Computed values

## CsPdBr3 (space group P2_1/c, No. 14)
r²SCAN+rVV10 results
net spin moment: 0.00 μB/atom

## LaNi3 (space group R-3m, No. 166)
DFT-r2SCAN results
net spin moment: 0.07 μB/atom

## RbLuSnO4 (space group Pnma)
DFT-r2SCAN results
net spin moment: 0.00 μB/atom

## BaSrPtBi (space group F-43m)
DFT-r2SCAN results
remark: the magnetic order is undecided
net spin moment: 0.06 μB/atom

## ThCoP (space group I41md)
DFT-r2SCAN results
net spin moment: 0.00 μB/atom

## TlScTe2 (space group P-3m1)
r²SCAN+rVV10 results
net spin moment: 0.00 μB/atom

## tetragonal PbTiO3 (space group P4mm)
r²SCAN+rVV10 results
net spin moment: 0.00 μB/atom

## GdCoP2 (space group P4/nmm, No. 129)
DFT-r2SCAN results
remark: the magnetic order is undecided
net spin moment: 1.91 μB/atom

## La3C2N2 (space group I4/mmm, No. 139)
r²SCAN+rVV10 results
net spin moment: 0.00 μB/atom

## BaOs2Si2 (space group I4/mmm, No. 139)
DFT-r2SCAN results
net spin moment: 0.00 μB/atom

## Pt2AuCd (space group P2/m)
DFT-PBE results
net spin moment: 0.00 μB/atom

## AlMoReO8 (space group P3m1, No. 156)
DFT-r2SCAN results
net spin moment: 0.00 μB/atom

## CsKSi2H6 (space group R-3m)
DFT-PBE results
net spin moment: 0.00 μB/atom

## BaIrSi3 (space group I4mm, No. 107)
DFT-PBE results
net spin moment: 0.00 μB/atom

## HoIrSi (space group Pnma)
DFT-r2SCAN results
remark: 4f moments left out
net spin moment: 0.00 μB/atom

## PbCdBr3 (space group R-3, No. 148)
r²SCAN+rVV10 results
net spin moment: 0.00 μB/atom